First-principles data

At the PBEsol ΔSCF on r²SCAN geometries level, As on Ge's site next to interstitial O in diamond-cubic Ge in Fd-3m (at the measured lattice, charge +1, atom: O with 2 Ge at 1.78 to 1.80 Å, part of the defect) (remark: such values missed their lab check; one k-point can split like atoms by about 0.3 eV) shows a ΔE_B(O 1s) relative to O_i (q = 0) of 0.33 eV.

At the r2SCAN meta-GGA level, an In atom (bonded to 5 O at 2.14 to 2.20 Å) in a-InGaZnO4 cooled at a rate of 270 × 10¹² K/s (sample 2, generated by quenching, no defect introduced) (remark: such values missed their lab check, which had only other elements; a learned potential made the glass) shows a quadrupole coupling constant C_Q of ¹¹⁵In of 298 MHz and a η_Q of 0.47.

At the rev-vdW-DF2//r²SCAN+rVV10 level, Hf(OEt)4 adsorbed on α-cristobalite SiO2(101) with 4.9 single silanols per nm² (coverage 0.61 per nm², intact) (remark: the same calculation in r2SCAN+rVV10 missed its lab check; counts from the monomer, though the vapour can be largely dimers; at best metastable, as a reacted form is lower in r2SCAN+rVV10) shows an electronic adsorption energy ΔE_ads, exothermic negative of -1.32 eV.

According to r²SCAN on r²SCAN+rVV10 geometries, a C atom (in CO; bonded to O, and to Ni of the surface) of reacted Cr(CO)6 (split into C5CrO5 (on Ni and Si) and CO (on Ni)) on bare NiSi(010), in the setting Pnma, whose b is the shortest axis (coverage 0.89 per nm²) (remark: the thin slab distorts; the surface is metastable, as it has a lower form; other products may be lower) has a net Bader charge of the carbon atom in the ground state of 0.97 e, a Bader charge on C in the core-hole state, including the charge of the hole of 0.32 e and an adsorbate's uptake of Bader electrons in response to core ionisation (overstates the charge transfer) of 1.08.

At the r²SCAN+rVV10 level, an inhibitor layer of tris(dimethylamino)(methyl)silane (bound by SiMe(NMe2)3 + H* → SiC5H15N2* + C2H7N) on amorphous HfO2 with 6.7×10¹⁴ OH/cm² (A = 1.19 nm², θ = 0.8 molecules nm⁻²) (remark: one patch of a glass that a learned potential made; this layer may not form) shows a highest occupied Kohn-Sham eigenvalue of the slab, measured from the vacuum level of -5.26 eV and a vacuum-referenced conduction band minimum (CBM) of the slab of -0.94 eV.

In experiments on Ru (hcp, P63/mmc), the bulk modulus is 320.8 GPa. According to r2SCAN meta-GGA, ruthenium (Ru) in P63/mmc has a B_0 of 338 GPa.

According to HSE06 hybrid DFT, defect complex of Ti_Zn and H near the interface of amorphous Al2O3 on amorphous InGaZn4O7 (2.3 Å from interface 1 on the amorphous InGaZn4O7 side) (remark: one site in one model; includes a wider rearrangement of the stack; not checked against measurements) has a H binding energy relative to interstitial H 6.9 Å into a-InGaZn4O7, positive if bound, E_F at the VBM of a-InGaZn4O7 of -0.70 eV, a hydrogen binding energy with respect to interstitial H 6.9 Å into amorphous InGaZn4O7 (positive = bound), Fermi level in the middle of the amorphous InGaZn4O7 band gap of -0.70 eV and an E_b (positive if bound) vs. interstitial H 6.9 Å into amorphous InGaZn4O7, E_F at the conduction band minimum of amorphous InGaZn4O7 of -0.70 eV.

According to PBE0-D3(BJ)//ωB97X-D3(BJ), the gas-phase dissociative ionization e⁻ + MoO2(OiPr) → MoO2 + OiPr⁺ (rearranged) + 2 e⁻ (remark: not checked against measurements) has a thermochemical threshold at 0 K of 10.08 eV.

According to DD-RSH-CAM + a hydrogenic model with r²SCAN's band mass, Si on Y's site in YAl3N4 in Cm (an ordered alloy) (remark: this method missed its lab check) has a (0/+1) thermodynamic transition level above the valence band edge of 4.23 eV and a (0/+1) thermodynamic transition level below the conduction band edge of 0.04 eV.

According to rev-vdW-DF2, Al(Me-amd)(CH3) adsorbed on Al/Rh-terminated RhAl(110) (Me-amd: N,N'-dimethylacetamidinate) has a net charge of the adsorbed species by Bader analysis of 0.48 e, a work-function difference between the surface with and without the adsorbate, one adsorbate per 1.01 nm² of -1.21 eV and a highest unscaled harmonic adsorbate frequency ω_max of 3038 cm-1.

At the DD-PBE0 on HSE06 geometries level, an Al_N center in aluminum nitride (AlN) (charge -1, spin 1/2, about Cs symmetry, nucleus: Al with 3 N at 1.91 to 1.92 Å and 1 Al at 2.27 Å, 2.27 Å from the atom with the most spin) shows an e²qQ/h of ²⁷Al of -2.47 MHz and a ∫(ρ↑ − ρ↓) dV over the atom's Voronoi cell of -0.001 electrons.

According to B3LYP-D4/C-PCM, the first transition state in SiBN hydrolysis in liquid water, modeled as Si-N bond breaking in the Si(OH)3-NHBH2 cluster (3 further explicit waters, in pure water, associative path; at this point: Si-O forms and 2 H transfers) has an internuclear distance of the scissile Si–N bond to the leaving group of 1.785 Å, an imag. freq. (abs. value) of 688 cm-1, a length of the forming Si–O bond of 1.801 Å and a forming bond–leaving group bond angle of 89 °.

According to r²SCAN with semicore states, an In atom (bonded to 6 O at 2.09 to 2.49 Å) in amorphous In-Ga oxide (In:Ga = 1:2) (defect-free, quenched sample 1) (remark: such values missed their lab check, which had only other elements; a learned potential made the glass) has a quadrupole coupling constant C_Q of ¹¹⁵In of -303 MHz.

At the a collision-limit estimate on CCSD(T)//PBE0-D3(BJ) level, the gas-phase reaction BiH → Bi + H (remark: not checked against measurements; spin-orbit coupling is treated only roughly) shows a log₁₀ of the upper-bound high-pressure-limit rate coefficient in s⁻¹ at 200 °C of -7.6, a log₁₀ of the upper-bound high-pressure-limit rate coefficient in s⁻¹ at 300 °C of -3.6 and a log₁₀ of the upper-bound high-pressure-limit rate coefficient in s⁻¹ at 400 °C of -0.8.

At the HSE06 + Boltzmann transport with a constant mean free path level, AuCu3-type YIn3 in Pm-3m (structure optimized with r2SCAN) (remark: the same calculation in r2SCAN missed its lab check) shows an apparent carrier conc. n_Hall at 295 K (from magnitude of avg. R_H) of 6.45 ×10²² cm⁻³ and a Hall mobility μ_H at 295 K per nanometer of mean free path of 0.862 cm²/(V s).

According to r2SCAN meta-GGA, the four-layer ABC-stacked (cubic) inclusion on (0001) in gallium arsenide (GaAs) in P63mc (for the two interfaces together) has an expansion normal to the fault plane of -0.073 Å and an electron potential-energy step across the fault, towards the cation face of 0.000 eV.